Simulation summary

LaSF(101) (P4/nmm)/KBiS2(10-11) (R-3m) heterointerface by r2SCAN+rVV10 with HSE06 band edges => valence band step from the substrate to the film 0.124 eV, conduction band step from the substrate to the film 0.784 eV
2D heterostructure Bi2Te3/SnSe2 by r2SCAN+rVV10 => binding energy between the layers 13.4 meV/Å², d_interlayer 3.53 Å, potential step due to the interface dipole -0.103 eV
P63/mmc BN(0001) on R-3m NaLuS2(0001) by r2SCAN+rVV10 => work of separation (WoS) 0.297 J/m2, shortest distance across the interface 2.59 Å, interface dipole potential step ΔV 0.122 eV
Fm-3m PbS(100) on Fm-3m NaBr(100) by r2SCAN+rVV10 => work of separation (WoS) 0.499 J/m2, shortest distance across the interface 2.95 Å, interface dipole potential step ΔV 0.189 eV
R-3m PtCoO2(01-12) on P4/nmm ThOTe(001) by r2SCAN+rVV10 with HSE06 band edges (remark: this method failed a lab check: a barrier's change between two metals on one substrate) => electron injection barrier -0.106 eV, hole injection barrier 0.647 eV
a-SiO2–InRu interface by r2SCAN with HSE06 band edges (remark: a learned potential made the glass; doubtful) => hole injection barrier 5.22 eV
Mg3WO6 [#14] by DFT (r2SCAN) => formation enthalpy -2.72 eV/atom
ZrTe3(001) (P21/m)/SnSe(010) (Cmcm) stack by r2SCAN+rVV10 with HSE06 band edges (remark: this method failed a lab check: a barrier's change between two metals on one substrate) => electron injection barrier 0.570 eV, hole injection barrier -0.0810 eV
SrMg(110) (Pm-3m)/Pd(111) (Fm-3m) by r2SCAN+rVV10 => work of separation (WoS) 3.17 J/m2, shortest distance across the interface 2.51 Å, contact potential difference V_CPD -2.40 eV
MgB2(10-11) (P6/mmm)/CoSn2(110) (I4/mcm), fit 3 by r2SCAN+rVV10 => work of separation (WoS) 1.74 J/m2, shortest distance across the interface 1.95 Å, contact potential difference V_CPD -0.926 eV
MgGeP2 [I-42d] by DFT (r2SCAN) => shear modulus 35 GPa, E-modulus 90 GPa
ScTi4N5 [#71] by DFT (r2SCAN) => atomic volume 9.8 Å^3/atom
AgCuGa2Se4 [#82] by DFT (r2SCAN) => formation enthalpy -0.55 eV/atom
Pt(001)/YTaO4(−111) by r2SCAN+rVV10 => vertical distance across the interface 1.88 Å
LaMg(110) (Pm-3m)/ScGe2(010) (Cmcm) by r2SCAN+rVV10 => work of separation (WoS) 2.96 J/m2, shortest distance across the interface 2.68 Å, contact potential difference V_CPD -1.77 eV
Fm-3m RbBr(100) on R-3c AlF3(01-12) by r2SCAN+rVV10 with HSE06 band edges => valence band step from the substrate to the film 3.40 eV, conduction band step from the substrate to the film -1.99 eV